Computed values

crystal & system & functional & remark & E_ads for reactive adsorption from the gas phase (negative if exothermic) [eV] \\
\hline
atomic O adsorbed on α-quartz SiO2(0001) with 9.7 geminal silanols per nm² & coverage 0.70 per nm², reacted: O2H (with OH from the surface, on Si) & HSE06-D3//r2SCAN+rVV10 & the same calculation in r2SCAN+rVV10 missed its lab check; other products may be lower & -1.41 \\
AlMe3 adsorbed on bare Si(111), with adatoms and rest atoms (2×2) & coverage 0.65 per nm², reacted: split into AlC2H6 (on Si) and CH3 (on Si), 1 Al-C bond opened & rev-vdW-DF2//r2SCAN+rVV10 & the same calculation in r2SCAN+rVV10 missed its lab check; counts from the monomer, though the vapour can be largely dimers; other products may be lower & -2.28 \\